crystal	space group	case	functional	remark	result
AuIn<sub>2</sub>	Fm-3m	-	DFT-LDA	-	N(E) within ~0.4 eV of E<sub>F</sub> 0.316 states/eV per atom
Hf<sub>3</sub>TaS<sub>7</sub>Se	P3m1	-	r²SCAN	-	N(E) within ~0.4 eV of E<sub>F</sub> 0.220 states/eV per atom
L12 TiPd3	Pm-3m	-	optB88-vdW	-	N(E) within ~0.4 eV of E<sub>F</sub> 0.877 states/eV per atom
IrCo<sub>2</sub>Cu<sub>2</sub>Al<sub>5</sub>	C2/m	Ga incorporated on the Al sublattice (next to 3 Al, 3 Co, 3 Cu and 2 Ir), 1 in 15	r²SCAN+SOC	-	N(E) within ~0.4 eV of E<sub>F</sub> 0.460 states/eV per atom
MgPt2Ga	P63/mmc	neutral Pt interstitial, 32-atom cell	GGA-PBEsol	-	N(E) within ~0.4 eV of E<sub>F</sub> 0.370 states/eV per atom
bcc Nb	-	Ba substitutional, 12.5% Ba	GGA-PBEsol	-	N(E) within ~0.4 eV of E<sub>F</sub> 1.217 states/eV per atom
Hf<sub>4</sub>NbC<sub>4</sub>	I4/m	neutral C vacancy, 36-atom cell	r²SCAN	-	N(E) within ~0.4 eV of E<sub>F</sub> 0.386 states/eV per atom
SrAuZn<sub>2</sub>Ge	Fmm2	-	SCAN+rVV10	-	N(E) within ~0.4 eV of E<sub>F</sub> 0.305 states/eV per atom
Ba<sub>2</sub>AgGa<sub>4</sub>Ge<sub>3</sub>	P-4m2	neutral Ga vacancy (site 1 of 3), 30-atom cell	DFT-LDA	-	N(E) within ~0.4 eV of E<sub>F</sub> 0.349 states/eV per atom
Fr<sub>2</sub>AgTlI<sub>6</sub>	Fm-3m	Cd incorporated on the Tl sublattice, 1 in 4	r²SCAN	doubtful	N(E) within ~0.4 eV of E<sub>F</sub> 0.481 states/eV per atom
CeCd<sub>3</sub>	I4/mmm	-	DFT-LDA	-	N(E) within ~0.4 eV of E<sub>F</sub> 2.475 states/eV per atom; spin polarization ratio near the Fermi energy 54.60 %; max. atomic spin moment m<sub>s</sub> 0.706 μB
Mg<sub>3</sub>Y<sub>3</sub>PdGa<sub>2</sub>	P31m	neutral Ga-on-Mg antisite, 27-atom cell	GGA-PBEsol	-	N(E) within ~0.4 eV of E<sub>F</sub> 0.640 states/eV per atom